| Formula | Space group | System | Method | Remark | Result | lab value |
|---|---|---|---|---|---|---|
| spherocobaltite (cobalt(II) carbonate) | - | - | mBJ | not the ground state | magnetic moment 0.6 μB/atom | - |
| (110) Mo2W5 surface | #12 | 12.9 Å thick | PET-OMat-S (machine-learned potential) | - | γ_surf 3.3 J/m^2 | - |
| 15R-silicon carbide | #160 | nitrogen substitutional on carbon (site 2 of 5), substitution level 1/20 | DFT (PBEsol) | - | theoretical width of the largest electronic gap close to EF 1.506 eV; theoretical E_gap (HOMO-LUMO) 0.000 eV | undoped SiC (15R, R3m): band gap = 2.9 eV (300 K) |
| (110) calcium metavanadate surface | #12 | 10.4 Å thick | DFT (PBEsol) | - | ionisation energy 7.3 eV | - |
| gamma-TiAl | P4/mmm | (110) surface, 8.0 Å film | WC | doubtful: it includes the strain energy of another functional's geometry | γ_surf 1.8 J/m^2 | - |
| alpha-lead monoxide | - | sheet, 3-layer stack | WC | - | electron affinity 2.4 eV | - |
| (100) AsMnW surface | #129 | 5.7 Å thick | DFT (PBE) | doubtful | γ_surf 1.8 J/m^2 | - |
| GeIrPtSi | #26 | - | DFT (PBEsol) | - | density of states N(E) averaged over approximately EF ± 0.4 eV 0.181 states/eV per atom | - |
| Mo2NbSe8W | #187 | bismuth substitutional on selenium (site 4 of 4), substitution level 1/24 | PET-OMat-S (machine-learned potential) | doubtful: it includes the strain energy of another functional's geometry | substitutional energy 1.9 eV | - |
| (010) ordered TaAs0.5P0.5 surface | #44 | 10.2 Å thick | MACE-MPA-0 (machine-learned potential) | - | γ_surf 2.2 J/m^2 | - |
| tausonite (strontium titanium oxide) | - | potassium substitutional on strontium, substitution level 1/7 | DFT (PBE) | - | substitutional energy 4.3 eV | - |
| RuSe2 | Pa-3 | (001) surface, 5.9 Å film | DFT (r2SCAN) | doubtful: it includes the strain energy of another functional's geometry | γ_surf 1.0 J/m^2 | - |
| tetragonal germanium oxide | - | - | hybrid DFT (HSE06) | - | theoretical band gap 3.7 eV | optical gap = 5.35 eV (rutile, direct-allowed transition) |
| karelianite (vanadium trioxide) | - | (0001) slab, 7.1 Å thick | DFT (LDA) | doubtful: it includes the strain energy of another functional's geometry | γ_surf 2.3 J/m^2 | - |
| Cd3SSe2 | #164 | - | DFT (PBEsol) | - | lattice parameter a 3.929 angstrom; unit-cell parameter c 9.644 angstrom | - |
| Hf4ZrC5 | R-3m | - | DFT (PBEsol) | - | density of states N(E) averaged over approximately EF ± 0.4 eV 0.149 states/eV per atom | - |
| Bi3S2SbSe2Te2 | #8 | - | r²SCAN+D3(BJ) | - | theoretical density 6.857 g cm⁻³; mean NN distance 2.845 angstrom; lattice parameter a 19.96 angstrom; unit cell dimension b 4.153 angstrom; unit-cell parameter c 7.199 angstrom; cell angle beta (conventional cell) 95.91 degrees | - |
| Bi2Fe2O12Pb2TiZr | #5 | - | DFT (PBEsol) | not the ground state | formation energy from the elements -1.8 eV per atom | - |
| monoclinic HfO2 | P21/c | - | optB88-vdW | - | theoretical band gap 4.0 eV | band gap = 5.8 eV (monoclinic) |
| AuBiCuSn | #156 | - | DFT (r2SCAN) | - | density of states N(E) averaged over approximately EF ± 0.2 eV 0.420 states/eV per atom | - |
| boron nitride | #187 | sheet, 5-layer stack | DFT (LDA) | - | energy of cleavage 0.2 J/m^2 | - |
| Co2GeSi | P21 | (100) surface, 4.5 Å film | DFT (PBE) | - | γ_surf 1.4 J/m^2 | - |
| AsClF5KRb2 | #107 | - | SCAN | doubtful: it includes the strain energy of another functional's geometry | energy of mixing ΔE_mix (reference states: Rb2KAsF6 and Rb2KAsCl6, both in space group Fm-3m) -25.08 meV per atom | - |
| CuO2Sn | #99 | sheet, thickness 1 layer | PBE+D3(BJ) | doubtful | work function 5.1 eV | - |